NbCl₅ adsorption complex on OH-covered amorphous HfO₂, with 6.7 OH groups/nm², associative (non-dissociative) adsorption at 0.84 nm⁻² | HSE06-D3//r2SCAN+rVV10 (remark: not checked against measurements; one small patch, and a learned potential made the glass; a bond of the surface opens) | adsorption energy (negative if bound) -2.47 eV
α-cristobalite SiO2(101) with 4.9 single silanols per nm², surface O atom (bonded to Si, and to Hf of the adsorbate; 0.3 Å below the adsorbate-free surface's top heavy atom) beside the adsorbed product of the step O-Hf(C5H5)2Cl* + H2O → O-Hf(C5H5)2(OH)* + HCl (earlier: HfCp2Cl2 binds at O-H and loses Cl as HCl), coverage 0.61 per nm² | PBEsol ΔSCF on r2SCAN+rVV10 geometries (remark: its lab check passed, but had no case like this; the product may have lower forms) | core-level O 1s binding energy (from the vacuum level of the adsorbate-free surface, calibrated to one measured line) 536.51 eV | core-level O 1s binding-energy shift (relative to the substrate's own line) -1.44 eV
elementary step MoOI* → MoI* + O* on Si-terminated MoSi₂(101̄1) (hexagonal phase) | harmonic transition-state theory on rev-vdW-DF2 (remark: this method missed its lab check on barriers) | log10 of the forward rate constant in s⁻¹ (200 °C) 7.6 | log10 of the forward rate constant in s⁻¹ (300 °C) 8.5 | log10 of the forward rate constant in s⁻¹ (400 °C) 9.2 | log10 of the backward rate constant in s⁻¹ (300 °C, per site at unit coverages) 9.7
gaseous Ru(dmap)3, dmap: 1-dimethylamino-2-propoxo | PBE0-D3(BJ) | shortest Ru-O distance (centre to ligand) 1.952 Å | longest Ru-O distance (centre to ligand) 2.022 Å | shortest Ru-N distance (centre to ligand) 2.188 Å | longest Ru-N distance (centre to ligand) 2.300 Å | intrinsic atomic orbital charge on the central Ru 1.06 e | Bader charge on the central Ru 1.43 e
gas-phase reaction Al(N(CH3)2)2(CH3) → Al(N(CH3)2)(CH3N)(CH3) + CH3 | r2SCAN-D4//PBE0-D3(BJ) (remark: not checked against measurements) | reaction enthalpy at 298 K 322.5 kJ/mol
rutile tin dioxide, W(Sn), defects of charge +2 at 1×10²⁰ cm⁻³, no scattering by free electrons or holes, mean over crystal directions | r2SCAN + T-matrix and Boltzmann transport (remark: this method missed its lab check on dopants that give free carriers; the defect's scattering is probably a little low; the change in the bonds probably reaches beyond the atoms calculated) | lattice thermal conductivity at 200 K 47.4 W/(m K) | lattice thermal conductivity at 400 K 24.9 W/(m K) | lattice thermal conductivity at 600 K 17.1 W/(m K)
low-density non-crystalline InGaZnO₄ (mass density 4.75 g/cm³), In atom (neighbours O at 2.06, 2.09, 2.18, 2.20 and 2.23 Å; nearest metal Zn at 2.95 Å; 6.76 Å from the defect) at an O vacancy holding one H (charge 0; as H on metal; the missing O was bonded to 1 In, 1 Ga and 1 Zn; nearest metals In at 1.7 Å, Zn at 2.2 Å, Zn at 3.2 Å, In at 3.4 Å and Ga at 3.4 Å) | LAK on r2SCAN geometries (remark: a learned potential made the glass; this form is never the stable one in HSE06) | net s spin on the atom (in its PAW sphere) 0.001 electrons | net p spin on the atom (in its PAW sphere) 0.000 electrons | net d spin on the atom (in its PAW sphere) 0.000 electrons
bare Ru(0001), surface Ru atom (bonded to H and 9 Ru; level with the adsorbate-free surface's top heavy atom; one of 2 alike) beside reacted MeCHO (split into C2H3O (on Ru) and H (on Ru)), coverage 0.99 per nm² | r2SCAN+rVV10 (remark: other products may be lower) | bond length Ru-H 1.94 Å | shortest bond length Ru-Ru 2.56 Å | longest bond length Ru-Ru 2.77 Å
amorphous In-Ga-Zn-O (In:Ga:Zn = 5:1:3), Ga atom (bonded to 5 O; 2.55 Å from the defect) at an O vacancy (charge +2; the missing O was bonded to 1 Ga and 2 Zn; nearest metals Zn at 2.4 Å, Ga at 2.5 Å, Zn at 2.7 Å, Zn at 3.0 Å and Zn at 3.4 Å) | HSE06 on r2SCAN geometries (remark: such values missed their lab check; a learned potential made the glass; includes a lasting rearrangement of the glass) | quadrupole coupling C_Q of ⁷¹Ga 12.0 MHz
otherwise hydrogen-covered silicon (001)-(2×1) surface, reaction SnH3* → SnH* + H2(g) (elimination from an adsorbed fragment; the group's H leaves with one of its own H atoms) at the two atoms of one dimer (Ge-SnH3 and Ge-H), slab model with a 2.36 nm² lateral cell | transition-state theory on HSE06-D3(BJ)//r2SCAN+rVV10 (remark: not checked against measurements; a higher saddle may lie on the way; the surface rearranged as it relaxed) | log10 of the rate constant of crossing the barrier in s⁻¹ (400 °C) 2.7 | log10 of the rate constant of crossing the barrier in s⁻¹ (600 °C) 5.0 | log10 of the rate constant of crossing the barrier in s⁻¹ (800 °C) 6.5 | log10 of the rate constant of crossing the barrier in s⁻¹ (1000 °C) 7.5
nickel monosilicide (space group Pnma, No. 62), vacancy-mediated copper diffusion, replacing silicon, paired with a vacancy on the Si sublattice, b shortest and c longest axis, rich limits from elemental solids or vacancy formation energy falling to zero, secondary compounds ignored | RPBE on r2SCAN geometries (remark: the same calculation in r2SCAN missed its lab check; diffusion in real samples may be far faster) | activation energy of diffusion with equilibrium vacancies (Ni-rich) 1.79 eV | activation energy of diffusion with equilibrium vacancies (Si-rich) 2.71 eV
adsorbed N atom on the bare (111) surface of iridium, adsorbate loading of 0.98 per nm² | RPA@PBEsol//r2SCAN+rVV10 | adsorption energy (negative if bound) -4.65 eV